Calculated properties

RPA+ on HSE06's orbitals gives diffusion of interstitial chromium in zinc-blende ZnSe (doubly positive, unpaired electrons: 4) (remark: this method missed its lab check) a migration barrier (in all three dimensions) of 0.75 eV.

HSE06 on a learned potential's paths predicts that La migration by the vacancy mechanism in LaF3 (P-3c1) (charge: 3, path: the easiest) has a migration barrier of 2.17 eV.